Calculated properties

Formula; System; Theory; Remark; Energy of the segregated solute minus that of the solute on a substitutional site in bulk TiSi₂ [eV]
Ni-for-Si substitution at the (011) twin interface in TiSi₂ with the C54 structure; substitutional on the Si sublattice, 2.0 Å from the grain-boundary plane, coverage 1 atom per 1.13 nm², cell with a shortest and c longest; r2SCAN; not checked against measurements; -0.41